unimolecular gas-phase decomposition of Cu(OH) to Cu + OH by ωB97M-V//ωB97X-D3(BJ) (remark: not checked against measurements) -> D_0 3.15 eV
amorphous phase of In-Ga-Zn-O with 1:1:4 cation stoichiometry, Zn atom (bonded to 4 O; 3.57 Å from the defect) at interstitial H (charge +1; as a hydroxyl; nearest metals Zn at 2.3 Å, Zn at 2.5 Å, Zn at 2.5 Å, In at 2.6 Å and Ga at 2.7 Å) by HSE06 on r²SCAN geometries (remark: such values missed their lab check; a learned potential made the glass) -> C_Q (e²qQ/h) of ⁶⁷Zn 14.8 MHz
reaction AlH(OSiH₃)(g) → AlH(g) + SiH₃O(g) by r²SCAN-D4//ωB97X-D3(BJ) (remark: not checked against measurements) -> D_0 4.45 eV
third transition state in the aqueous cleavage of the Si-O bond of Si(OSiH3)2(OH)-OSiH3 (a cluster model of SiO2) by H2O2 (keeping its O-O bond), 3 further explicit waters, etchant at 1 mol/L, associative path; at this point: Si-O breaks by ωB97M-V/SMD//B3LYP-D4 -> Si-O Wiberg bond order (bond to the leaving group) 0.20, IAO charge on the central Si atom 1.89 e, IAO charge q(O) of the leaving atom -0.87 e
Ge(110), with one H on each top Ge atom, etch step (*Ge)(*GeH)2GeH + HF(g) → (*Ge)(*GeH)2GeF + H2(g) (HF replacing H), 1.36 nm² cell by HSE06-D3(BJ)//r²SCAN+rVV10 (remark: not checked against measurements) -> reactant adsorption energy (negative if bound) -0.14 eV, overall reaction energy (isolated reactants to isolated products) -0.23 eV, energy of the adsorbed products relative to the separated reactants -0.30 eV, desorption energy of the gas-phase product 0.06 eV
InGaZnO₄ (amorphous, quench rate = 3 K/ps), Zn atom (bonded to 4 O at 1.99 to 2.14 Å), melt-quench model no. 2, without defects by HSE06 on r²SCAN geometries (remark: such values missed their lab check; a learned potential made the glass) -> C_Q (e²qQ/h) of ⁶⁷Zn -7.1 MHz
adsorbed Co(CH₃CH(CH₃)NC(CH₃)NC(CH₃)CH₃) fragment on the mixed Co–Si-terminated (100) facet of CoSi by RPBE//rev-vdW-DF2 (remark: the same calculation in rev-vdW-DF2 missed its lab check) -> formation energy relative to Co(s), CH₄(g), NH₃(g) and H₂(g) 9.06 eV
one Sb atom in W(110) (substitutional site, top surface layer) by rev-vdW-DF2 (remark: this method missed its lab check on pure metals) -> substitutional impurity formation energy (μ_Sb set by gaseous SbH₃ minus 3/2 H₂, μ_W by bulk solid W) -2.87 eV, energy of the impurity at this site relative to the same kind of site 4.4 Å deep (negative means more stable here) -3.56 eV